formula, space group, functional, result
Mn3Fe5, "Cmmm, no. 65", r²SCAN, Mn–Mn nearest-neighbor distance 2.48 Å; Fe–Fe nearest-neighbor distance 2.49 Å
Zr4RhCd, "P4/mmm, no. 123", r²SCAN, nearest-neighbour bond length d(Zr–Rh) 2.85 Å; nearest-neighbour bond length d(Zr–Cd) 3.10 Å
Pd2PtZn2, "Cmmm, no. 65", r²SCAN, nearest-neighbour bond length d(Pd–Zn) 2.57 Å; nearest-neighbour bond length d(Pt–Zn) 2.65 Å
ScMg3Pd3, "R3m, no. 160", r²SCAN, nearest-neighbour bond length d(Sc–Pd) 2.62 Å; nearest-neighbour bond length d(Mg–Pd) 2.63 Å
Fe3Pd12Al, "P4/mmm, no. 123", r²SCAN, nearest-neighbour bond length d(Fe–Pd) 2.71 Å; Pd–Pd nearest-neighbor distance 2.72 Å; nearest-neighbour bond length d(Pd–Al) 2.73 Å
BaAs2S4, "P1, no. 1", r2SCAN+rVV10, nearest-neighbour bond length d(As–S) 2.17 Å; nearest-neighbour bond length d(Ba–S) 3.15 Å
C26H22O10, "P-1, no. 2", r2SCAN+rVV10, nearest-neighbour bond length d(H–O) 1.01 Å; nearest-neighbour bond length d(C–H) 1.08 Å; nearest-neighbour bond length d(C–O) 1.22 Å; C–C nearest-neighbor distance 1.39 Å
HfNbAu6, "C2/m, no. 12", r²SCAN, Au–Au nearest-neighbor distance 2.85 Å; nearest-neighbour bond length d(Nb–Au) 2.85 Å; nearest-neighbour bond length d(Hf–Au) 2.87 Å
Sc2AgC, "R-3m, no. 166", r²SCAN, nearest-neighbour bond length d(Sc–C) 2.28 Å; nearest-neighbour bond length d(Sc–Ag) 3.04 Å
BiGaSnO5, "C2/c, no. 15", r²SCAN, nearest-neighbour bond length d(Ga–O) 1.83 Å; nearest-neighbour bond length d(Sn–O) 2.00 Å; nearest-neighbour bond length d(Bi–O) 2.24 Å
CoNiIr4, "Cmc21, no. 36", r²SCAN, nearest-neighbour bond length d(Co–Ir) 2.61 Å; Ir–Ir nearest-neighbor distance 2.61 Å; nearest-neighbour bond length d(Ni–Ir) 2.62 Å
Rb2LuCuCl6, "Fm-3m, no. 225", r2SCAN+rVV10, nearest-neighbour bond length d(Cu–Cl) 2.50 Å; nearest-neighbour bond length d(Lu–Cl) 2.56 Å; nearest-neighbour bond length d(Rb–Cl) 3.58 Å